First-principles data

At the r2SCAN meta-GGA level, In3B2AsSb4 (R3m) (remark: without LO-TO splitting) shows a highest Γ-point phonon frequency of 565 cm⁻¹.
At the DFT (PBEsol) level, Zr4MgSiC2 (P-6m2) shows a ρ_calc of 5.323 g cm⁻³, a mean NN distance of 2.472 Å, a lattice constant a of 3.292 Å, a length of lattice vector c of 14.66 Å and a mean Mg-site bond distance (CN = 12) of 3.300 Å.